optB88-vdW//rev-vdW-DF2 predicts that the reaction MoHCp(CO)3* + O* → MoHCp(CO)2* + CO2* on Mo(110) (remark: the same calculation in rev-vdW-DF2 missed its lab check; only an estimate, as no saddle converged) has an E_act vs. separately adsorbed reactants of 1.72 eV.
optB88-vdW//rev-vdW-DF2 gives the reaction RuCl2(CO)3* + AlH2* → RuCl(CO)3* + AlH2Cl* on Ru(0001) (remark: the same calculation in rev-vdW-DF2 missed its lab check; the barrier may be too low, as DFT didn't follow the whole path) an E_act vs. separately adsorbed reactants of 0.22 eV.
optB88-vdW//rev-vdW-DF2 predicts that Zn(C₂H₅)* + IrCl₃* → Zn(C₂H₅)Cl* + IrCl₂* on Ir(111) (remark: the same calculation in rev-vdW-DF2 missed its lab check) has an E_act vs. separately adsorbed reactants of 0.62 eV.
RPBE//rev-vdW-DF2 gives Si₂H₆* + Cl* → SiH₃SiH₂* + HCl* on Si-terminated NbSi₂(101̄2) an E_act vs. separately adsorbed reactants of 1.37 eV.